Relaxed structures from a DFT study of these cases:
- a 2-atom Ti cluster on Rh(111)
- a single Ti adatom on Rh(111)
- a 3-atom Ti cluster on Rh(111)
- a 4-atom Ti cluster on Rh(111)
- a 5-atom Ti cluster on Rh(111)
- a 6-atom Ti cluster on Rh(111)

They can include metastable forms and reference structures, such as a clean host or a free molecule. Learned potentials proposed many of the starting structures, and made any amorphous part.

A slab (Rh64Ti4, net moment 3.8 μB), relaxed in PBEsol with the first 32 atoms held:
68
Lattice="10.692 0 0 5.346 9.2596 0 0 0 25.047" pbc="T T F"
Rh 1.336 0.772 1.996
Rh 4.01 0.772 1.996
Rh 6.682 0.772 1.996
Rh 9.356 0.772 1.996
Rh 2.673 3.087 1.996
Rh 5.346 3.087 1.996
Rh 8.019 3.087 1.996
Rh 10.692 3.087 1.996
Rh 4.01 5.401 1.996
Rh 6.682 5.401 1.996
Rh 9.356 5.401 1.996
Rh 12.028 5.401 1.996
Rh 5.346 7.716 1.996
Rh 8.019 7.716 1.996
Rh 10.692 7.716 1.996
Rh 13.365 7.716 1.996
Rh 2.673 1.543 4.178
Rh 5.346 1.543 4.178
Rh 8.019 1.543 4.178
Rh 10.692 1.543 4.178
Rh 4.01 3.858 4.178
Rh 6.682 3.858 4.178
Rh 9.356 3.858 4.178
Rh 12.028 3.858 4.178
Rh 5.346 6.173 4.178
Rh 8.019 6.173 4.178
Rh 10.692 6.173 4.178
Rh 13.365 6.173 4.178
Rh 6.682 8.488 4.178
Rh 9.356 8.488 4.178
Rh 12.028 8.488 4.178
Rh 14.702 8.488 4.178
Rh 4.01 2.315 6.32
Rh 6.692 2.317 6.317
Rh 9.356 2.304 6.338
Rh 12.02 2.317 6.317
Rh 5.353 4.636 6.317
Rh 8.017 4.628 6.336
Rh 10.695 4.628 6.336
Rh 13.359 4.636 6.317
Rh 9.356 6.948 6.336
Rh 6.674 6.95 6.338
Rh 12.038 6.95 6.338
Rh 14.702 6.96 6.321
Rh 8.017 9.251 6.317
Rh 10.695 9.251 6.317
Rh 13.379 9.253 6.322
Rh 16.026 9.253 6.322
Rh 1.402 0.809 8.506
Rh 4.01 0.771 8.474
Rh 6.619 0.809 8.507
Rh 2.673 3.087 8.474
Rh 5.347 3.087 8.474
Rh 8.012 3.1 8.497
Rh 10.7 3.101 8.496
Rh 4.01 5.328 8.506
Rh 6.691 5.389 8.496
Rh 9.356 5.402 8.476
Rh 12.022 5.39 8.496
Rh 8.035 7.716 8.496
Rh 10.679 7.716 8.496
Rh 9.356 0.831 8.606
Rh 5.397 7.687 8.605
Rh 13.317 7.688 8.602
Ti 0.158 0.092 10.36
Ti 7.866 0.093 10.361
Ti 4.011 6.767 10.36
Ti 14.702 8.491 12.436

A slab (Rh64Ti4, net moment 4.4 μB), relaxed in r2SCAN+rVV10 with the first 32 atoms held:
68
Lattice="10.7147 0 0 5.3573 9.2792 0 0 0 25.1" pbc="T T F"
Rh 1.339 0.774 2
Rh 4.019 0.774 2
Rh 6.696 0.774 2
Rh 9.376 0.774 2
Rh 2.679 3.093 2
Rh 5.357 3.093 2
Rh 8.036 3.093 2
Rh 10.715 3.093 2
Rh 4.019 5.412 2
Rh 6.696 5.412 2
Rh 9.376 5.412 2
Rh 12.054 5.412 2
Rh 5.357 7.732 2
Rh 8.036 7.732 2
Rh 10.715 7.732 2
Rh 13.393 7.732 2
Rh 2.679 1.546 4.187
Rh 5.357 1.546 4.187
Rh 8.036 1.546 4.187
Rh 10.715 1.546 4.187
Rh 4.019 3.866 4.187
Rh 6.696 3.866 4.187
Rh 9.376 3.866 4.187
Rh 12.054 3.866 4.187
Rh 5.357 6.186 4.187
Rh 8.036 6.186 4.187
Rh 10.715 6.186 4.187
Rh 13.393 6.186 4.187
Rh 6.696 8.506 4.187
Rh 9.376 8.506 4.187
Rh 12.054 8.506 4.187
Rh 14.733 8.506 4.187
Rh 0.011 0.009 6.347
Rh 2.683 0.008 6.337
Rh 8.021 0.001 6.335
Rh 3.998 2.323 6.348
Rh 6.703 2.313 6.335
Rh 9.384 2.325 6.345
Rh 2.678 4.624 6.331
Rh 5.348 4.642 6.338
Rh 8.044 4.626 6.333
Rh 10.717 4.64 6.335
Rh 6.687 6.967 6.329
Rh 9.394 6.968 6.322
Rh 12.04 6.966 6.343
Rh 5.343 0.004 6.373
Rh 1.343 2.31 6.367
Rh 14.732 6.965 6.351
Rh 6.715 0.77 8.517
Rh 8.019 3.097 8.527
Rh 4.035 5.438 8.526
Rh 6.702 5.416 8.514
Rh 5.34 7.7 8.528
Rh 8.021 7.659 8.536
Rh 13.398 7.748 8.51
Rh 9.312 0.737 8.607
Rh 5.443 3.142 8.563
Rh 9.329 5.429 8.585
Rh 12.128 5.483 8.562
Rh 10.714 7.742 8.568
Rh 1.343 0.756 8.711
Rh 4.073 0.771 8.659
Rh 10.715 3.086 8.668
Rh 2.64 3.162 8.653
Ti 10.771 4.919 10.231
Ti 10.485 1.405 10.329
Ti 4.077 2.687 10.25
Ti 8.177 8.935 10.286

A slab (Rh64Ti4), relaxed in RPBE with the first 32 atoms held:
68
Lattice="10.9002 0 0 5.4501 9.4399 0 0 0 25.5347" pbc="T T F"
Rh 1.362 0.787 2.035
Rh 4.088 0.787 2.035
Rh 6.812 0.787 2.035
Rh 9.538 0.787 2.035
Rh 2.725 3.147 2.035
Rh 5.45 3.147 2.035
Rh 8.175 3.147 2.035
Rh 10.9 3.147 2.035
Rh 4.088 5.506 2.035
Rh 6.812 5.506 2.035
Rh 9.538 5.506 2.035
Rh 12.262 5.506 2.035
Rh 5.45 7.866 2.035
Rh 8.175 7.866 2.035
Rh 10.9 7.866 2.035
Rh 13.625 7.866 2.035
Rh 2.725 1.573 4.259
Rh 5.45 1.573 4.259
Rh 8.175 1.573 4.259
Rh 10.9 1.573 4.259
Rh 4.088 3.933 4.259
Rh 6.812 3.933 4.259
Rh 9.538 3.933 4.259
Rh 12.262 3.933 4.259
Rh 5.45 6.293 4.259
Rh 8.175 6.293 4.259
Rh 10.9 6.293 4.259
Rh 13.625 6.293 4.259
Rh 6.812 8.653 4.259
Rh 9.538 8.653 4.259
Rh 12.262 8.653 4.259
Rh 14.988 8.653 4.259
Rh 2.729 0.007 6.441
Rh 8.16 0.001 6.436
Rh 6.819 2.353 6.439
Rh 9.546 2.365 6.45
Rh 2.724 4.704 6.436
Rh 5.441 4.721 6.44
Rh 8.184 4.706 6.437
Rh 10.902 4.72 6.438
Rh 6.804 7.088 6.433
Rh 9.556 7.088 6.429
Rh 12.248 7.086 6.445
Rh 0.011 0.008 6.45
Rh 5.435 0.004 6.475
Rh 1.365 2.35 6.47
Rh 4.067 2.363 6.452
Rh 14.989 7.084 6.452
Rh 13.632 7.881 8.643
Rh 6.833 0.783 8.653
Rh 8.155 3.15 8.669
Rh 5.536 3.197 8.711
Rh 4.104 5.532 8.665
Rh 6.819 5.51 8.652
Rh 9.489 5.524 8.734
Rh 12.339 5.58 8.713
Rh 5.431 7.832 8.668
Rh 8.16 7.792 8.693
Rh 10.902 7.876 8.71
Rh 9.474 0.75 8.761
Rh 4.146 0.782 8.807
Rh 10.9 3.139 8.814
Rh 2.686 3.219 8.805
Rh 1.363 0.769 8.856
Ti 4.147 2.72 10.417
Ti 10.955 4.99 10.396
Ti 10.678 1.436 10.499
Ti 8.31 9.111 10.455

A slab (Rh64Ti4, net moment 6.9 μB), relaxed in r2SCAN+rVV10 with the first 32 atoms held:
68
Lattice="10.7147 0 0 5.3573 9.2792 0 0 0 25.1" pbc="T T F"
Rh 1.339 0.774 2
Rh 4.019 0.774 2
Rh 6.696 0.774 2
Rh 9.376 0.774 2
Rh 2.679 3.093 2
Rh 5.357 3.093 2
Rh 8.036 3.093 2
Rh 10.715 3.093 2
Rh 4.019 5.412 2
Rh 6.696 5.412 2
Rh 9.376 5.412 2
Rh 12.054 5.412 2
Rh 5.357 7.732 2
Rh 8.036 7.732 2
Rh 10.715 7.732 2
Rh 13.393 7.732 2
Rh 2.679 1.546 4.187
Rh 5.357 1.546 4.187
Rh 8.036 1.546 4.187
Rh 10.715 1.546 4.187
Rh 4.019 3.866 4.187
Rh 6.696 3.866 4.187
Rh 9.376 3.866 4.187
Rh 12.054 3.866 4.187
Rh 5.357 6.186 4.187
Rh 8.036 6.186 4.187
Rh 10.715 6.186 4.187
Rh 13.393 6.186 4.187
Rh 6.696 8.506 4.187
Rh 9.376 8.506 4.187
Rh 12.054 8.506 4.187
Rh 14.733 8.506 4.187
Rh 4.018 2.32 6.337
Rh 6.707 2.324 6.33
Rh 12.044 2.324 6.33
Rh 5.367 4.646 6.33
Rh 13.384 4.646 6.33
Rh 14.733 6.974 6.335
Rh 8.035 9.268 6.33
Rh 10.716 9.268 6.33
Rh 13.406 9.272 6.335
Rh 16.059 9.272 6.335
Rh 9.375 2.309 6.354
Rh 8.033 4.638 6.358
Rh 10.717 4.638 6.358
Rh 6.687 6.965 6.354
Rh 9.375 6.962 6.358
Rh 12.063 6.965 6.354
Rh 1.409 0.814 8.538
Rh 4.018 0.772 8.502
Rh 6.626 0.814 8.538
Rh 2.677 3.093 8.502
Rh 5.359 3.094 8.502
Rh 8.028 3.105 8.524
Rh 10.723 3.105 8.524
Rh 4.018 5.331 8.538
Rh 6.703 5.4 8.524
Rh 9.375 5.413 8.509
Rh 12.048 5.4 8.524
Rh 8.05 7.734 8.524
Rh 10.7 7.734 8.524
Rh 9.375 0.833 8.63
Rh 5.409 7.703 8.63
Rh 13.342 7.703 8.63
Ti 0.178 0.102 10.369
Ti 7.858 0.102 10.368
Ti 4.018 6.754 10.369
Ti 14.733 8.505 12.515

A slab (Rh64Ti4, net moment 4.4 μB), relaxed in RPBE with the first 32 atoms held:
68
Lattice="10.9002 0 0 5.4501 9.4399 0 0 0 25.5347" pbc="T T F"
Rh 1.362 0.787 2.035
Rh 4.088 0.787 2.035
Rh 6.812 0.787 2.035
Rh 9.538 0.787 2.035
Rh 2.725 3.147 2.035
Rh 5.45 3.147 2.035
Rh 8.175 3.147 2.035
Rh 10.9 3.147 2.035
Rh 4.088 5.506 2.035
Rh 6.812 5.506 2.035
Rh 9.538 5.506 2.035
Rh 12.262 5.506 2.035
Rh 5.45 7.866 2.035
Rh 8.175 7.866 2.035
Rh 10.9 7.866 2.035
Rh 13.625 7.866 2.035
Rh 2.725 1.573 4.259
Rh 5.45 1.573 4.259
Rh 8.175 1.573 4.259
Rh 10.9 1.573 4.259
Rh 4.088 3.933 4.259
Rh 6.812 3.933 4.259
Rh 9.538 3.933 4.259
Rh 12.262 3.933 4.259
Rh 5.45 6.293 4.259
Rh 8.175 6.293 4.259
Rh 10.9 6.293 4.259
Rh 13.625 6.293 4.259
Rh 6.812 8.653 4.259
Rh 9.538 8.653 4.259
Rh 12.262 8.653 4.259
Rh 14.988 8.653 4.259
Rh 4.088 2.36 6.437
Rh 6.822 2.362 6.434
Rh 12.253 2.362 6.434
Rh 5.457 4.727 6.434
Rh 13.618 4.727 6.434
Rh 14.988 7.095 6.439
Rh 8.173 9.43 6.434
Rh 10.903 9.43 6.434
Rh 13.639 9.432 6.439
Rh 16.337 9.432 6.44
Rh 9.538 2.347 6.457
Rh 8.172 4.718 6.455
Rh 10.904 4.718 6.455
Rh 6.802 7.086 6.457
Rh 9.538 7.084 6.455
Rh 12.274 7.086 6.457
Rh 4.088 0.786 8.635
Rh 2.724 3.147 8.635
Rh 5.451 3.147 8.635
Rh 9.538 5.506 8.637
Rh 1.432 0.827 8.685
Rh 6.743 0.827 8.685
Rh 8.168 3.16 8.659
Rh 10.908 3.16 8.659
Rh 4.088 5.426 8.684
Rh 6.821 5.493 8.659
Rh 12.255 5.493 8.659
Rh 8.191 7.866 8.659
Rh 10.885 7.866 8.659
Rh 9.537 0.848 8.784
Rh 5.503 7.836 8.784
Rh 13.572 7.836 8.784
Ti 0.164 0.094 10.547
Ti 8.011 0.094 10.546
Ti 4.088 6.89 10.546
Ti 14.988 8.653 12.727

A slab (Rh64Ti5), relaxed in PBEsol with the first 32 atoms held:
69
Lattice="10.692 0 0 5.346 9.2596 0 0 0 25.047" pbc="T T F"
Rh 1.336 0.772 1.996
Rh 4.01 0.772 1.996
Rh 6.682 0.772 1.996
Rh 9.356 0.772 1.996
Rh 2.673 3.087 1.996
Rh 5.346 3.087 1.996
Rh 8.019 3.087 1.996
Rh 10.692 3.087 1.996
Rh 4.01 5.401 1.996
Rh 6.682 5.401 1.996
Rh 9.356 5.401 1.996
Rh 12.028 5.401 1.996
Rh 5.346 7.716 1.996
Rh 8.019 7.716 1.996
Rh 10.692 7.716 1.996
Rh 13.365 7.716 1.996
Rh 2.673 1.543 4.178
Rh 5.346 1.543 4.178
Rh 8.019 1.543 4.178
Rh 10.692 1.543 4.178
Rh 4.01 3.858 4.178
Rh 6.682 3.858 4.178
Rh 9.356 3.858 4.178
Rh 12.028 3.858 4.178
Rh 5.346 6.173 4.178
Rh 8.019 6.173 4.178
Rh 10.692 6.173 4.178
Rh 13.365 6.173 4.178
Rh 6.682 8.488 4.178
Rh 9.356 8.488 4.178
Rh 12.028 8.488 4.178
Rh 14.702 8.488 4.178
Rh 4.014 2.326 6.311
Rh 6.683 2.3 6.347
Rh 9.355 2.3 6.346
Rh 12.025 2.325 6.31
Rh 5.354 4.632 6.325
Rh 8.02 4.622 6.331
Rh 10.686 4.633 6.326
Rh 13.366 4.639 6.31
Rh 12.032 6.954 6.323
Rh 14.699 6.954 6.322
Rh 8.019 9.233 6.302
Rh 13.365 9.246 6.348
Rh 10.706 9.255 6.319
Rh 16.025 9.254 6.322
Rh 6.678 6.952 6.35
Rh 9.361 6.952 6.352
Rh 1.398 0.834 8.493
Rh 3.948 0.834 8.491
Rh 2.673 3.101 8.501
Rh 5.356 3.092 8.512
Rh 8.019 3.107 8.504
Rh 10.683 3.094 8.509
Rh 6.705 5.385 8.516
Rh 9.336 5.387 8.518
Rh 6.665 0.82 8.645
Rh 9.37 0.821 8.649
Rh 4.02 5.321 8.551
Rh 12.021 5.323 8.553
Rh 5.404 7.686 8.617
Rh 8.021 7.719 8.563
Rh 10.637 7.691 8.616
Rh 13.367 7.672 8.601
Ti 0.377 0.142 10.27
Ti 4.957 0.144 10.272
Ti 4.28 6.56 10.34
Ti 11.743 6.561 10.342
Ti 13.358 9.198 10.383

A slab (Rh64Ti5), relaxed in PBEsol with the first 32 atoms held:
69
Lattice="10.692 0 0 5.346 9.2596 0 0 0 25.047" pbc="T T F"
Rh 1.336 0.772 1.996
Rh 4.01 0.772 1.996
Rh 6.682 0.772 1.996
Rh 9.356 0.772 1.996
Rh 2.673 3.087 1.996
Rh 5.346 3.087 1.996
Rh 8.019 3.087 1.996
Rh 10.692 3.087 1.996
Rh 4.01 5.401 1.996
Rh 6.682 5.401 1.996
Rh 9.356 5.401 1.996
Rh 12.028 5.401 1.996
Rh 5.346 7.716 1.996
Rh 8.019 7.716 1.996
Rh 10.692 7.716 1.996
Rh 13.365 7.716 1.996
Rh 2.673 1.543 4.178
Rh 5.346 1.543 4.178
Rh 8.019 1.543 4.178
Rh 10.692 1.543 4.178
Rh 4.01 3.858 4.178
Rh 6.682 3.858 4.178
Rh 9.356 3.858 4.178
Rh 12.028 3.858 4.178
Rh 5.346 6.173 4.178
Rh 8.019 6.173 4.178
Rh 10.692 6.173 4.178
Rh 13.365 6.173 4.178
Rh 6.682 8.488 4.178
Rh 9.356 8.488 4.178
Rh 12.028 8.488 4.178
Rh 14.702 8.488 4.178
Rh 1.341 2.31 6.336
Rh 4.001 2.315 6.332
Rh 6.672 2.309 6.332
Rh 9.376 2.325 6.313
Rh 5.34 4.622 6.304
Rh 8.038 4.643 6.313
Rh 10.69 4.628 6.321
Rh 13.368 4.647 6.327
Rh 4.012 6.947 6.345
Rh 12.045 6.938 6.326
Rh 6.681 6.951 6.309
Rh 9.353 6.95 6.336
Rh 5.352 9.255 6.31
Rh 10.689 9.251 6.332
Rh 13.356 9.258 6.304
Rh 8.009 9.253 6.371
Rh 6.674 0.787 8.496
Rh 9.277 0.832 8.499
Rh 5.352 3.069 8.498
Rh 8.023 3.089 8.479
Rh 10.671 3.12 8.513
Rh 6.694 5.301 8.496
Rh 9.373 5.368 8.516
Rh 2.678 3.146 8.613
Rh 4.073 5.369 8.642
Rh 11.993 5.381 8.576
Rh 5.322 7.706 8.574
Rh 10.749 7.697 8.613
Rh 13.368 7.789 8.64
Rh 1.31 0.796 8.684
Rh 4.017 0.769 8.695
Rh 8.017 7.679 8.679
Ti 10.31 0.077 10.27
Ti 2.625 1.843 10.339
Ti 13.384 6.188 10.252
Ti 6.524 6.56 10.269
Ti 9.563 8.229 10.339

A slab (Rh64Ti5, net moment 2.3 μB), relaxed in PBEsol with the first 32 atoms held:
69
Lattice="10.692 0 0 5.346 9.2596 0 0 0 25.047" pbc="T T F"
Rh 1.336 0.772 1.996
Rh 4.01 0.772 1.996
Rh 6.682 0.772 1.996
Rh 9.356 0.772 1.996
Rh 2.673 3.087 1.996
Rh 5.346 3.087 1.996
Rh 8.019 3.087 1.996
Rh 10.692 3.087 1.996
Rh 4.01 5.401 1.996
Rh 6.682 5.401 1.996
Rh 9.356 5.401 1.996
Rh 12.028 5.401 1.996
Rh 5.346 7.716 1.996
Rh 8.019 7.716 1.996
Rh 10.692 7.716 1.996
Rh 13.365 7.716 1.996
Rh 2.673 1.543 4.178
Rh 5.346 1.543 4.178
Rh 8.019 1.543 4.178
Rh 10.692 1.543 4.178
Rh 4.01 3.858 4.178
Rh 6.682 3.858 4.178
Rh 9.356 3.858 4.178
Rh 12.028 3.858 4.178
Rh 5.346 6.173 4.178
Rh 8.019 6.173 4.178
Rh 10.692 6.173 4.178
Rh 13.365 6.173 4.178
Rh 6.682 8.488 4.178
Rh 9.356 8.488 4.178
Rh 12.028 8.488 4.178
Rh 14.702 8.488 4.178
Rh 0.001 0.003 6.327
Rh 5.347 0.005 6.327
Rh 1.344 2.322 6.324
Rh 4.012 2.313 6.345
Rh 6.682 2.313 6.345
Rh 9.35 2.322 6.325
Rh 5.347 4.625 6.339
Rh 8.029 4.63 6.343
Rh 10.693 4.645 6.327
Rh 13.357 4.63 6.342
Rh 4.008 6.936 6.313
Rh 6.685 6.937 6.313
Rh 9.367 6.944 6.313
Rh 12.018 6.944 6.314
Rh 8.031 9.258 6.317
Rh 13.354 9.257 6.318
Rh 1.323 0.777 8.487
Rh 9.37 0.777 8.486
Rh 10.694 3.028 8.538
Rh 2.672 3.089 8.508
Rh 5.348 3.097 8.514
Rh 8.023 3.09 8.507
Rh 4.025 5.4 8.497
Rh 6.669 5.401 8.497
Rh 5.347 7.709 8.472
Rh 7.952 7.74 8.481
Rh 13.434 7.738 8.483
Rh 10.692 7.764 8.529
Rh 3.937 0.807 8.621
Rh 6.757 0.806 8.622
Rh 9.311 5.389 8.617
Rh 12.075 5.387 8.613
Ti 5.347 0.454 10.349
Ti 10.691 4.554 10.356
Ti 9.179 7.11 10.381
Ti 12.205 7.108 10.379
Ti 10.691 6.88 12.346

A slab (Rh64Ti5, net moment 4.2 μB), relaxed in r2SCAN+rVV10 with the first 32 atoms held:
69
Lattice="10.7147 0 0 5.3573 9.2792 0 0 0 25.1" pbc="T T F"
Rh 1.339 0.774 2
Rh 4.019 0.774 2
Rh 6.696 0.774 2
Rh 9.376 0.774 2
Rh 2.679 3.093 2
Rh 5.357 3.093 2
Rh 8.036 3.093 2
Rh 10.715 3.093 2
Rh 4.019 5.412 2
Rh 6.696 5.412 2
Rh 9.376 5.412 2
Rh 12.054 5.412 2
Rh 5.357 7.732 2
Rh 8.036 7.732 2
Rh 10.715 7.732 2
Rh 13.393 7.732 2
Rh 2.679 1.546 4.187
Rh 5.357 1.546 4.187
Rh 8.036 1.546 4.187
Rh 10.715 1.546 4.187
Rh 4.019 3.866 4.187
Rh 6.696 3.866 4.187
Rh 9.376 3.866 4.187
Rh 12.054 3.866 4.187
Rh 5.357 6.186 4.187
Rh 8.036 6.186 4.187
Rh 10.715 6.186 4.187
Rh 13.393 6.186 4.187
Rh 6.696 8.506 4.187
Rh 9.376 8.506 4.187
Rh 12.054 8.506 4.187
Rh 14.733 8.506 4.187
Rh 4.025 2.334 6.32
Rh 12.047 2.334 6.32
Rh 5.366 4.645 6.341
Rh 10.706 4.645 6.341
Rh 13.393 4.651 6.32
Rh 12.06 6.971 6.34
Rh 14.726 6.971 6.34
Rh 8.036 9.25 6.312
Rh 10.729 9.273 6.333
Rh 16.058 9.273 6.332
Rh 6.699 2.304 6.363
Rh 9.373 2.304 6.363
Rh 8.036 4.634 6.353
Rh 6.692 6.969 6.37
Rh 9.38 6.969 6.37
Rh 13.394 9.265 6.368
Rh 1.401 0.841 8.512
Rh 3.955 0.841 8.511
Rh 2.679 3.104 8.524
Rh 5.368 3.099 8.532
Rh 8.036 3.11 8.53
Rh 10.704 3.099 8.532
Rh 6.721 5.396 8.543
Rh 9.351 5.397 8.543
Rh 4.026 5.321 8.574
Rh 12.046 5.322 8.575
Rh 5.418 7.702 8.644
Rh 8.036 7.739 8.6
Rh 10.653 7.703 8.644
Rh 13.393 7.685 8.648
Rh 6.675 0.822 8.683
Rh 9.398 0.822 8.681
Ti 0.441 0.106 10.296
Ti 4.924 0.115 10.294
Ti 4.287 6.553 10.358
Ti 11.779 6.553 10.359
Ti 13.396 9.27 10.411

A slab (Rh64Ti5), relaxed in RPBE with the first 32 atoms held:
69
Lattice="10.9002 0 0 5.4501 9.4399 0 0 0 25.5347" pbc="T T F"
Rh 1.362 0.787 2.035
Rh 4.088 0.787 2.035
Rh 6.812 0.787 2.035
Rh 9.538 0.787 2.035
Rh 2.725 3.147 2.035
Rh 5.45 3.147 2.035
Rh 8.175 3.147 2.035
Rh 10.9 3.147 2.035
Rh 4.088 5.506 2.035
Rh 6.812 5.506 2.035
Rh 9.538 5.506 2.035
Rh 12.262 5.506 2.035
Rh 5.45 7.866 2.035
Rh 8.175 7.866 2.035
Rh 10.9 7.866 2.035
Rh 13.625 7.866 2.035
Rh 2.725 1.573 4.259
Rh 5.45 1.573 4.259
Rh 8.175 1.573 4.259
Rh 10.9 1.573 4.259
Rh 4.088 3.933 4.259
Rh 6.812 3.933 4.259
Rh 9.538 3.933 4.259
Rh 12.262 3.933 4.259
Rh 5.45 6.293 4.259
Rh 8.175 6.293 4.259
Rh 10.9 6.293 4.259
Rh 13.625 6.293 4.259
Rh 6.812 8.653 4.259
Rh 9.538 8.653 4.259
Rh 12.262 8.653 4.259
Rh 14.988 8.653 4.259
Rh 4.093 2.371 6.427
Rh 12.257 2.371 6.427
Rh 5.459 4.723 6.443
Rh 8.175 4.713 6.449
Rh 10.892 4.723 6.443
Rh 13.625 4.73 6.426
Rh 12.267 7.09 6.441
Rh 14.984 7.09 6.441
Rh 8.175 9.41 6.417
Rh 10.914 9.434 6.439
Rh 16.336 9.433 6.439
Rh 6.814 2.343 6.464
Rh 9.536 2.342 6.465
Rh 6.807 7.089 6.47
Rh 9.544 7.089 6.47
Rh 13.625 9.424 6.468
Rh 1.429 0.854 8.661
Rh 4.021 0.854 8.661
Rh 2.725 3.159 8.662
Rh 5.461 3.152 8.67
Rh 8.176 3.167 8.664
Rh 10.89 3.152 8.67
Rh 4.099 5.417 8.723
Rh 12.253 5.418 8.727
Rh 6.836 5.491 8.677
Rh 9.515 5.49 8.679
Rh 8.175 7.87 8.725
Rh 6.793 0.839 8.836
Rh 9.558 0.837 8.836
Rh 5.512 7.839 8.801
Rh 10.837 7.839 8.8
Rh 13.624 7.816 8.786
Ti 0.393 0.147 10.458
Ti 5.053 0.147 10.458
Ti 4.365 6.684 10.525
Ti 11.97 6.681 10.527
Ti 13.621 9.371 10.576

A slab (Rh64Ti5, net moment 6.9 μB), relaxed in r2SCAN+rVV10 with the first 32 atoms held:
69
Lattice="10.7147 0 0 5.3573 9.2792 0 0 0 25.1" pbc="T T F"
Rh 1.339 0.774 2
Rh 4.019 0.774 2
Rh 6.696 0.774 2
Rh 9.376 0.774 2
Rh 2.679 3.093 2
Rh 5.357 3.093 2
Rh 8.036 3.093 2
Rh 10.715 3.093 2
Rh 4.019 5.412 2
Rh 6.696 5.412 2
Rh 9.376 5.412 2
Rh 12.054 5.412 2
Rh 5.357 7.732 2
Rh 8.036 7.732 2
Rh 10.715 7.732 2
Rh 13.393 7.732 2
Rh 2.679 1.546 4.187
Rh 5.357 1.546 4.187
Rh 8.036 1.546 4.187
Rh 10.715 1.546 4.187
Rh 4.019 3.866 4.187
Rh 6.696 3.866 4.187
Rh 9.376 3.866 4.187
Rh 12.054 3.866 4.187
Rh 5.357 6.186 4.187
Rh 8.036 6.186 4.187
Rh 10.715 6.186 4.187
Rh 13.393 6.186 4.187
Rh 6.696 8.506 4.187
Rh 9.376 8.506 4.187
Rh 12.054 8.506 4.187
Rh 14.733 8.506 4.187
Rh 2.691 0.002 6.323
Rh 5.357 0.003 6.348
Rh 8.024 0.002 6.323
Rh 10.715 0.003 6.345
Rh 1.348 2.328 6.339
Rh 9.367 2.328 6.339
Rh 10.715 4.657 6.341
Rh 4.018 6.945 6.323
Rh 6.696 6.945 6.323
Rh 9.387 6.958 6.329
Rh 12.042 6.958 6.329
Rh 4.021 2.315 6.366
Rh 6.694 2.315 6.366
Rh 5.357 4.634 6.36
Rh 8.046 4.637 6.359
Rh 13.383 4.637 6.359
Rh 1.322 0.786 8.515
Rh 9.393 0.786 8.515
Rh 2.675 3.097 8.535
Rh 5.357 3.099 8.549
Rh 8.04 3.097 8.535
Rh 4.034 5.409 8.526
Rh 6.681 5.409 8.526
Rh 5.357 7.724 8.502
Rh 7.941 7.767 8.496
Rh 13.488 7.767 8.496
Rh 10.715 3.04 8.577
Rh 9.324 5.401 8.642
Rh 12.106 5.401 8.642
Rh 10.715 7.785 8.578
Rh 3.937 0.804 8.663
Rh 6.777 0.804 8.663
Ti 5.358 0.563 10.383
Ti 10.714 4.566 10.372
Ti 9.157 7.169 10.356
Ti 12.273 7.169 10.356
Ti 10.714 7.014 12.487

A slab (Rh64Ti5, net moment 3.6 μB), relaxed in RPBE with the first 32 atoms held:
69
Lattice="10.9002 0 0 5.4501 9.4399 0 0 0 25.5347" pbc="T T F"
Rh 1.362 0.787 2.035
Rh 4.088 0.787 2.035
Rh 6.812 0.787 2.035
Rh 9.538 0.787 2.035
Rh 2.725 3.147 2.035
Rh 5.45 3.147 2.035
Rh 8.175 3.147 2.035
Rh 10.9 3.147 2.035
Rh 4.088 5.506 2.035
Rh 6.812 5.506 2.035
Rh 9.538 5.506 2.035
Rh 12.262 5.506 2.035
Rh 5.45 7.866 2.035
Rh 8.175 7.866 2.035
Rh 10.9 7.866 2.035
Rh 13.625 7.866 2.035
Rh 2.725 1.573 4.259
Rh 5.45 1.573 4.259
Rh 8.175 1.573 4.259
Rh 10.9 1.573 4.259
Rh 4.088 3.933 4.259
Rh 6.812 3.933 4.259
Rh 9.538 3.933 4.259
Rh 12.262 3.933 4.259
Rh 5.45 6.293 4.259
Rh 8.175 6.293 4.259
Rh 10.9 6.293 4.259
Rh 13.625 6.293 4.259
Rh 6.812 8.653 4.259
Rh 9.538 8.653 4.259
Rh 12.262 8.653 4.259
Rh 14.988 8.653 4.259
Rh 2.737 0 6.432
Rh 5.45 0.003 6.446
Rh 8.163 0 6.432
Rh 10.9 0.002 6.446
Rh 1.37 2.368 6.442
Rh 9.53 2.368 6.442
Rh 10.9 4.737 6.444
Rh 4.086 7.068 6.426
Rh 6.814 7.068 6.426
Rh 9.55 7.08 6.434
Rh 12.251 7.08 6.434
Rh 4.09 2.356 6.464
Rh 6.811 2.356 6.464
Rh 5.45 4.713 6.458
Rh 8.186 4.72 6.461
Rh 13.614 4.72 6.461
Rh 1.345 0.798 8.649
Rh 9.554 0.798 8.65
Rh 5.45 7.858 8.634
Rh 2.721 3.149 8.67
Rh 8.179 3.149 8.67
Rh 10.9 3.089 8.72
Rh 5.45 3.154 8.679
Rh 4.104 5.503 8.658
Rh 6.796 5.503 8.658
Rh 8.084 7.898 8.654
Rh 10.9 7.921 8.717
Rh 13.716 7.898 8.654
Rh 4.009 0.823 8.811
Rh 6.891 0.823 8.811
Rh 9.487 5.49 8.792
Rh 12.314 5.49 8.793
Ti 5.45 0.495 10.544
Ti 10.899 4.649 10.547
Ti 9.34 7.261 10.535
Ti 12.46 7.261 10.535
Ti 10.9 7.004 12.681
